DFT results

According to r2SCAN+SOC, the (11-20) surface of GaZr2N [No. 160] (9.7 Å thick layer) has an E_vac − EF of 3.03 eV.
At the r2SCAN level, the (1 1 0) surface of RuTa5 [No. 123] (4.5 Å thick layer) shows an E_vac − EF of 4.52 eV.
According to LDA, a thin film exposing the (010) face of Y2CaTe3 (t ≈ 9 Å, outermost Ca atoms replaced with Mg) has an E_vac − EF of 3.26 eV.
According to r2SCAN, a thin film exposing the (100) face of Al4CuRu (t ≈ 12 Å, outermost Al atoms replaced with Ga) has an E_vac − EF of 4.38 eV.
At the r2SCAN level, a thin film exposing the (100) face of PtTe5 (t ≈ 10 Å, outermost Te atoms replaced with S) shows an E_vac − EF of 5.79 eV.
At the HSE12s level, a thin film exposing the (10-10) face of In2Rh (t ≈ 13 Å, outermost In atoms replaced with Ga) shows an E_vac − EF of 4.38 eV.
At the r2SCAN level, the (11-20) surface of AuPd3Mg4 [No. 166] (9.0 Å thick layer) shows an E_vac − EF of 4.11 eV.
At the MS-PBEl level, the (10-10) surface of IrRu2Sc3 [No. 164] (3.9 Å thick layer) shows an E_vac − EF of 2.51 eV.
According to LDA, the (1 0 0) surface of GaAg3Sr [No. 107] (9.4 Å thick layer) has an E_vac − EF of 3.89 eV.
At the LDA level, the (110) surface of Mg3AgCu2 [P4/mmm] (8.8 Å film) shows an E_vac − EF of 4.03 eV.
According to r2SCAN+SOC, the (11-20) surface of TaMoSi2C4 [P3m1] (4.7 Å film) has an E_vac − EF of 4.78 eV.
According to PBEsol, the (1 0 0) surface of SnNi2Y2 [No. 127] (10.9 Å thick layer) has an E_vac − EF of 3.01 eV.
At the MS-PBEl level, Ga incorporated on the Zn sublattice in a sheet of In2ZnSe4 (1/4 substitution) (remark: doubtful) shows an E_vac − EF of 5.18 eV.
At the PBEsol level, the (11-20) surface of ZnAg2Sr [No. 166] (9.1 Å thick layer) shows an E_vac − EF of 3.62 eV.
According to PBEsol+SOC, a thin film exposing the (001) face of TiDyGe (t ≈ 8 Å, outermost Dy atoms replaced with Lu) has an E_vac − EF of 3.11 eV.
At the PBEsol level, the (110) surface of TiPt2CuAl2 [P2/m] (11.3 Å film) shows an E_vac − EF of 4.47 eV.
At the PBEsol level, the (1 0 0) surface of ZnPdIrCa2 [No. 44] (4.2 Å thick layer) shows an E_vac − EF of 3.32 eV.
At the vdW-DF2 level, the (0 0 1) surface of CuRu6Ta5 [No. 71] (19.7 Å thick layer) shows an E_vac − EF of 5.03 eV.
At the PBEsol level, the (1 0 0) surface of Mn3Sr2As2O2 [No. 139] (5.8 Å thick layer) shows an E_vac − EF of 3.14 eV.
At the r2SCAN level, the (1 0 0) surface of Nb4Ti [No. 12] (13.4 Å thick layer) shows an E_vac − EF of 3.62 eV.
At the HSE06 level, the (100) surface of Au3CuIn [Pmmn] (8.3 Å film) shows an E_vac − EF of 4.45 eV.
According to r2SCAN, the (1 0 1) surface of Ga3PdIr2 [No. 123] (11.2 Å thick layer) has an E_vac − EF of 4.31 eV.
At the HISS level, the (11-20) surface of PdPtLa2 [No. 166] (6.3 Å thick layer) shows an E_vac − EF of 3.03 eV.
According to r2SCAN, the (100) surface of Pd8Cu2In [C2/m] (19.8 Å film) has an E_vac − EF of 4.79 eV.
According to HSE06, Sb incorporated on the Ta sublattice (next to 13 Ta and 1 Te) in a sheet of Ta5Te2 (1/20 substitution) (remark: doubtful) has an E_vac − EF of 4.10 eV.
At the PBEsol level, the (11-20) surface of PdCeP [No. 194] (8.3 Å thick layer) shows an E_vac − EF of 3.39 eV.
According to PBEsol, the (1 0 0) surface of MnMgP [No. 129] (9.3 Å thick layer) has an E_vac − EF of 4.06 eV.
According to HSEsol, the (1 0 0) surface of CuAuSrGe2 [No. 119] (4.3 Å thick layer) has an E_vac − EF of 3.68 eV.
According to HSE06, a (100) film of PdAuAg (about 9 Å thick (on the ordered crystal's own axes), with Mg for the outermost Ag) has an E_vac − EF of 4.42 eV.
According to PBEsol, the (1 1 0) surface of Au4PtSc5 [No. 123] (7.1 Å thick layer) has an E_vac − EF of 3.63 eV.
According to r2SCAN, the (11-20) surface of Ba2N [R-3m] (3.9 Å film) has an E_vac − EF of 1.71 eV.
According to r2SCAN, the (10-10) surface of Pd6Ge2Sb [No. 189] (12.3 Å thick layer) has an E_vac − EF of 4.57 eV.